Calculated properties

| Formula | Symmetry | System | Theory | Remark | Average electron effective mass [m_e] |
|---|---|---|---|---|---|
| SnPt2S2Te3Se | - | two-dimensional structure, +2.4% uniaxial strain along a shortest lattice vector | r²SCAN+rVV10 | doubtful | 1.12 |
| MnPO3 | C2/m, no. 12 | - | LDA+U | - | 0.72 |